First-principles data

## BiMoN3 in Cmcm
HISS results
calculated direct band gap: 2.342 eV

## tetragonal CsCaAs in P4/nmm, no. 129
DFT (r2SCAN) results
E_f: -1.07 eV atom⁻¹

## orthorhombic RuCu₃Al₂ in Cmmm, no. 65
DFT (r2SCAN) results
D_calc: 7.499 g/cm^3
mean NN distance: 2.519 Å
unit cell dimension a: 3.818 Å
unit cell dimension b: 10.81 Å
c: 3.710 Å
average distance from the Ru site to its 12 nearest neighbors: 2.611 Å

## rhombohedral Sn₂Si₃ in R3m, no. 160, keeping the Ge₂Si₃ lattice
SOGGA11 results
DOS within ~0.2 eV of EF: 0.132 states/eV per atom